Computed values

TlCuO2 (P63/mmc), +1.5% biaxial strain in the (0001) plane
functional: r2SCAN meta-GGA
strain energy per atom: 2.586 meV per atom
mean biaxial stress (tension positive): 1.867 GPa

CrAu4 (I4/m), spins 120° spiral
functional: HSE06 hybrid DFT
net magnetization: 0.00 μB/atom

tetragonal La₂CrCu₃P₄ (P-4m2)
functional: MACE-MPA-0 (machine-learned potential)
bulk modulus: 79 GPa

cubic VMo₃ (Fm-3m), 7.5 GPa
functional: HSE06 hybrid DFT
mean density of states in a window of roughly ±0.2 eV centred on E_F: 0.398 states/eV per atom
mean magnitude of the group velocity on the Fermi surface: 7.921 10⁵ m/s

trigonal NaBaLaBr₆ (P3), (0001) biaxial strain, ε = +0.5%
functional: r2SCAN meta-GGA
cell volume per atom: 30.9 Å^3/atom

rhombohedral RuCoNi₂Si₈ (R-3m), 6 GPa
functional: DFT-LDA
mean density of states in a window of roughly ±0.4 eV centred on E_F: 0.259 states/eV per atom

monoclinic SrGaTaS₅ (C2/c)
functional: DFT (PBEsol)
ΔH_f: -1.12 eV/atom

B5P2AsSb2 (R3m), R3m order with 12% unlike pairs
functional: mTASK
electron effective mass: 0.32 mₑ

rhombohedral BaSrSbI (R3m)
functional: DFT (PBEsol)
second-order elastic constant C13: 16.22 GPa
second-order elastic constant C33: 29.88 GPa
second-order elastic constant C44: 15.38 GPa
Poisson's ratio (Hill): 0.263
longitudinal sound velocity v_l (polycrystalline): 2.924 km s⁻¹
transverse acoustic velocity v_T in polycrystalline form: 1.658 km s⁻¹

rhombohedral RuCu₃Al₃ (R3m)
functional: DFT (PBEsol)
mean density of states in a window of roughly ±0.2 eV centred on E_F: 0.506 states/eV per atom

rhombohedral AlInTe₃ (R3m)
functional: ωB97X
theoretical smallest direct gap: 5.601 eV

BaSrTi2O6 (Cm)
functional: MACE-MPA-0 (machine-learned potential)
ΔH_f: -3.26 eV/atom

rhombohedral TaSiC₂ (R3m)
functional: DFT-LDA
mean density of states in a window of roughly ±0.2 eV centred on E_F: 0.426 states/eV per atom
mean magnitude of the group velocity on the Fermi surface: 3.704 10⁵ m/s

trigonal Ca₂Al₂Te₅ (P-3m1)
functional: r2SCAN+D3(BJ)
directionally averaged hole effective mass (harmonic mean): 0.498 mₑ
G_H: 15.35 GPa
Hill-averaged Young's modulus: 38.97 GPa
second-order elastic constant C11: 61.19 GPa
second-order elastic constant C12: 23.43 GPa

tetragonal K₃OsS₄ (I4/mmm), same cell size and shape as Rb₃OsS₄
functional: TASK
mean density of states in a window of roughly ±0.2 eV centred on E_F: 0.652 states/eV per atom
electron spin polarization in an energy window around E_F: 61.09 %
largest atomic spin magnetic moment: 0.972 Bohr magnetons

rhombohedral Pt₂Cu₂Ga (R-3m)
functional: mBEEF
theoretical band gap: 0.00 eV

rhombohedral VB₃ (R-3m)
functional: TM
theoretical band gap: 0.00 eV

monoclinic Ag₂ZnSiS₄ (Pc), 6 GPa
functional: r2SCAN meta-GGA
cell volume per atom: 19.3 Å^3/atom

hexagonal WCu₅ (P-62m), same cell size and shape as WNi₅
functional: v2-sregTM
theoretical band gap: 0.00 eV

Ni2Co7 (Immm)
functional: r2SCAN meta-GGA
cell volume per atom: 10.7 Å^3/atom

orthorhombic Fe₃CoPt₂Ni₂ (Pmmm), -1.5% strain applied along the [100] axis
functional: EAM (force field)
cell volume per atom: 11.7 Å^3/atom

rhombohedral LaYScAlO₆ (R3), (0001) plane strained biaxially by +1.6%, remaining dimensions unchanged
functional: DFT (PBEsol)
ε(0): 26.6

orthorhombic VPdPt (Pmmm)
functional: DFT (PBEsol)
cell volume per atom: 14.0 Å^3/atom

monoclinic C₆H₈Cl₂N₂Ni (P2/c)
functional: r2SCAN+rVV10
mean Ni-site bond distance (CN = 2): 1.894 Å